VMoP2 (P-3m1), (10-10) surface, 10.9 Å film; r2SCAN; specific surface energy: 1.73 J m⁻²
BaAsF (010) (C2/m), 8.9 Å slab; vdW-DF3-opt1 (remark: doubtful: it includes the strain energy of another functional's geometry); specific surface energy: 0.45 J m⁻²
YAgSe₂ (001) (P4̄2₁m), 4.3 Å slab; HSE06; specific surface energy: 0.27 J m⁻²
Cd₃S₂Te (100) (Imm2), 8.5 Å slab; PBEsol; specific surface energy: 0.33 J m⁻²
CoNi3Cu2 (P-3m1), (0001) surface, 18.2 Å film; PET-OMat-S (machine-learned potential); specific surface energy: 2.12 J m⁻²
Ti₃CuGa₃ (001) (C2/m), 13.4 Å slab; r2SCAN; specific surface energy: 1.84 J m⁻²
monoclinic WP₂ (010), 9.4 Å slab; HSE06 (remark: doubtful: it includes the strain energy of another functional's geometry); specific surface energy: 2.00 J m⁻²
MgCd₂ZnO₄ (010) (C2/m), 6.3 Å slab; r2SCAN; specific surface energy: 1.54 J m⁻²
Y₆CoBr₁₀ (001) (P1̄), 8.4 Å slab; r2SCAN; specific surface energy: 0.11 J m⁻²
SrAuAs (112̄0) (P6̄m2), 4.4 Å slab; r2SCAN+SOC (remark: doubtful: it includes the strain energy of another functional's geometry); specific surface energy: 0.84 J m⁻²
Nb₂W₂Mo (010) (Fmm2), 4.5 Å slab; HSE06 (remark: doubtful: it includes the strain energy of another functional's geometry); specific surface energy: 3.03 J m⁻²
Mg3Sc4Cu (P4/mmm), (110) surface, 6.9 Å film; PBEsol; specific surface energy: 1.21 J m⁻²
RuCuGa₂ (110) (P4/mmm), 4.4 Å slab; PBEsol; specific surface energy: 1.42 J m⁻²
IrCo₂ (001) (C2/m), 11.6 Å slab; SevenNet-l3i5 (machine-learned potential); specific surface energy: 2.38 J m⁻²
Cu₃In₂ (0001) (P3̄m1), 5.4 Å slab; r2SCAN+rVV10; specific surface energy: 1.08 J m⁻²
InGa4NAs4 (R3m), (11-20) surface, 7.8 Å film; LDA (remark: doubtful: it includes the strain energy of another functional's geometry); specific surface energy: 0.74 J m⁻²
Hf₃ZnO (110) (Cmcm), 6.4 Å slab; vdW-DF-C09 (remark: doubtful: it includes the strain energy of another functional's geometry); specific surface energy: 2.46 J m⁻²
Mn5FeCo4 (P4/mmm), (110) surface, 7.9 Å film; PET-OMat-S (machine-learned potential); specific surface energy: 2.36 J m⁻²
KLiCu2Br4 (I222), (001) surface, 4.2 Å film; r2SCAN; specific surface energy: 0.11 J m⁻²
Ga₃Al₂N₃P₂ (112̄0) (R3m), 6.8 Å slab; r2SCAN+SOC (remark: doubtful: it includes the strain energy of another functional's geometry); specific surface energy: 0.67 J m⁻²
YRu2 (P63/mmc), (10-10) surface, 13.5 Å film; r2SCAN+SOC (remark: doubtful: it includes the strain energy of another functional's geometry); specific surface energy: 1.98 J m⁻²
Ti3Ru (P4/mmm), (110) surface, 6.4 Å film; r2SCAN+SOC; specific surface energy: 2.11 J m⁻²
Ag₅Al₄ (110) (I4/mmm), 12.3 Å slab; EAM (force field); specific surface energy: 0.98 J m⁻²
AgAs2 (P21/c), (001) surface, 15.4 Å film; vdW-DF-cx (remark: doubtful: it includes the strain energy of another functional's geometry); specific surface energy: 0.93 J m⁻²
SrMg₂H₆ (112̄0) (P3̄1m), 10.2 Å slab; PBEsol (remark: doubtful: the cells may differ in a second way, such as a distortion that only some of them made, so their differences needn't come from the stated change); specific surface energy: 0.48 J m⁻²
Sc₃Zr (110) (P4/mmm), 11.3 Å slab; r2SCAN+SOC (remark: doubtful: it includes the strain energy of another functional's geometry); specific surface energy: 1.27 J m⁻²
Bi₂Si₂O₇ (110) (C2/m), 16.7 Å slab; r2SCAN; specific surface energy: 0.64 J m⁻²
α-cristobalite GeO₂ (100) (P4₁2₁2), 7.5 Å slab; r2SCAN; specific surface energy: 0.51 J m⁻²
Sc₂ZnAl₂ (100) (P4/mbm), 9.8 Å slab; HSE06 (remark: doubtful: it includes the strain energy of another functional's geometry); specific surface energy: 1.59 J m⁻²
Na₂PdH₆ (111) (Fm3̄m), 16.7 Å slab; PET-OMat-S (machine-learned potential); specific surface energy: 0.14 J m⁻²
Ba2NiZn (R3m), (11-20) surface, 6.5 Å film; r2SCAN; specific surface energy: 0.51 J m⁻²
FeRhS₄ (010) (P2₁/c), 8.2 Å slab; PBEsol; specific surface energy: 0.85 J m⁻²